## 4H-carborundum, N–O defect pair (N_i–O_i), 4H polytype, charge +1, Cs symmetry, local vibrational mode: the 5th highest of 5 found about its light atoms, in a phonon gap
r²SCAN results
remark: its lab check passed, but had no case like this
ν_harm: 655 cm⁻¹
harmonic vibrational frequency with ¹⁸O substituted for ¹⁶O at the defect O atom: 644 cm⁻¹
harmonic frequency with one ²⁸Si atom 1.63 Å from the defect's N replaced by ³⁰Si: 650 cm⁻¹

## amorphous SiO2 with a surface OH density of 4.1 nm⁻², band of the twist of CH2 bonded to C and Si (mixed with the rock of CH3 bonded to C; the higher in wavenumber of 2 such; one mode per cell) at the reacting site after the step O-H* + Si(nPr)(OMe)3 → O-Si(nPr)(OMe)2* + MeOH, computational cell 1.5 nm² in area
r2SCAN+rVV10 results
remark: such values missed their lab check in r2SCAN+rVV10; one small patch, and a learned potential made the glass; the product may have lower forms
ν̃_harm: 1236 cm⁻¹
harmonic vibrational frequency upon H-to-D isotopic substitution: 1005 cm⁻¹

## otherwise H-terminated Si(110), band of the wag of NH2 bonded to Si (mixed with the motion of the slab's own bonds; one mode per cell) at the reacting site after the step NH3(g) → NH2* + H* (at two bonded surface atoms (bare Si and bare Si)), computational cell 1.3 nm² in area
r2SCAN+rVV10 results
remark: the product may have lower forms
ν̃_harm: 434 cm⁻¹

## β-Si3N4(0001) with surface densities of 6.0 nm⁻² for NH2 and 6.0 nm⁻² for NH, band of the antisymmetric Si-N stretch of N bonded to Hf and two Si (one mode per cell) at the reacting site after the step N-HfCl3* + NH3 → N-HfCl2(NH2)* + HCl (earlier: HfCl4 binds at N-H and loses Cl as HCl), computational cell 1.5 nm² in area
GGA-PBEsol results
remark: such values missed their lab check in r2SCAN+rVV10; the product may have lower forms
ν̃_harm: 1051 cm⁻¹

## monoclinic hafnium dioxide, Si–Ta defect pair (Si_Hf–Ta_Hf), charge +1, C1 symmetry, local vibrational mode: the highest of 2, mainly a stretch of O-Si
HSE06 at r2SCAN's lattice results
remark: its lab check passed, but had no case like this
ν_harm: 947 cm⁻¹

## α-Al2O3 (R-3c), Zr on Al's site next to interstitial H, charge 0, C3 symmetry, local vibrational mode: the highest of 2, mainly a stretch of Zr-H
r²SCAN results
ν_harm: 2308 cm⁻¹
wavenumber ν̃ in the harmonic approximation for ²H on the defect's H site: 1644 cm⁻¹